DFT results

- K2CrH2F8 (space group P21/c): r²SCAN+U shear modulus 12.2 GPa, modulus of elasticity 30.3 GPa, transverse contraction ratio 0.24, mass density 2.68 g/cm^3, hydrostatic bulk modulus 18.4 GPa, A_U 0.64
- Ba2LuCu3O7 (space group Pmmm): r2SCAN meta-GGA shear modulus 65.3 GPa, modulus of elasticity 167 GPa, transverse contraction ratio 0.28, mass density 7.35 g/cm^3, hydrostatic bulk modulus 120 GPa, A_U 0.60
- ordered ScMg0.5Zn1.5 (space group P-3m1): r2SCAN meta-GGA shear modulus 46.9 GPa, modulus of elasticity 116 GPa, transverse contraction ratio 0.24, mass density 4.81 g/cm^3, hydrostatic bulk modulus 75.5 GPa, A_U 1.3
- MgHfN2 (space group I41/amd): r2SCAN meta-GGA shear modulus 158 GPa, modulus of elasticity 377 GPa, transverse contraction ratio 0.19, mass density 8.59 g/cm^3, hydrostatic bulk modulus 201 GPa, A_U 0.30
- C14H14Cl2CuN2O2 (space group P-1): r²SCAN+rVV10 shear modulus 5.9 GPa, modulus of elasticity 15.4 GPa, transverse contraction ratio 0.31, mass density 1.75 g/cm^3, hydrostatic bulk modulus 12.5 GPa, A_U 3.6
- Y6RuI10 (space group P-1): r²SCAN+rVV10 shear modulus 14.1 GPa, modulus of elasticity 34.6 GPa, transverse contraction ratio 0.22, mass density 5.05 g/cm^3, hydrostatic bulk modulus 20.6 GPa, A_U 0.38
- NiGeTe (space group Pmn21): r2SCAN meta-GGA shear modulus 51.2 GPa, modulus of elasticity 131 GPa, transverse contraction ratio 0.27, mass density 7.50 g/cm^3, hydrostatic bulk modulus 96.2 GPa, A_U 1.1
- Co2IrO6 (space group P42/mnm): r²SCAN+U shear modulus 109 GPa, modulus of elasticity 289 GPa, transverse contraction ratio 0.32, mass density 8.05 g/cm^3, hydrostatic bulk modulus 263 GPa, A_U 5.5
- BaCa3Pd (space group Pm-3m): r2SCAN meta-GGA shear modulus 11.6 GPa, modulus of elasticity 30.1 GPa, transverse contraction ratio 0.29, mass density 3.09 g/cm^3, hydrostatic bulk modulus 24.1 GPa, A_U 0.00
- Hf2Al6Si (space group C2/m): r2SCAN meta-GGA shear modulus 63.7 GPa, modulus of elasticity 159 GPa, transverse contraction ratio 0.25, mass density 5.98 g/cm^3, hydrostatic bulk modulus 106 GPa, A_U 0.89
- LiErGe (space group P-62m): r2SCAN meta-GGA shear modulus 54.7 GPa, modulus of elasticity 129 GPa, transverse contraction ratio 0.18, mass density 6.93 g/cm^3, hydrostatic bulk modulus 65.8 GPa, A_U 0.23
- YPd2Pt (space group P4/mmm): r2SCAN meta-GGA shear modulus 62.8 GPa, modulus of elasticity 166 GPa, transverse contraction ratio 0.32, mass density 12 g/cm^3, hydrostatic bulk modulus 152 GPa, A_U 0.50